Simulation summary

At the WC level, Cr3Si-type Nb3Al (under 1.5 GPa pressure) shows an electronic density of states near the Fermi level (within about 0.2 eV) of 1.533 states/eV per atom.
According to HISS, intermetallic Ba2Ag6In (P-3m1) has an electronic density of states near the Fermi level (within about 0.2 eV) of 0.400 states/eV per atom.
According to MGGAC, Rb2BaCd2Se4 (rubidium barium cadmium selenide) (C2/m) has an electron effective mass of 0.31 m0.
In experiments on Ag2SnSe3 (phase not stated), the band gap is 0.81 eV (293 K, photoelectric gap, photoconductivity). According to HSE06 hybrid DFT, Ag2SnSe3 (Cmc21) has a calculated band-gap energy of 0.73 eV.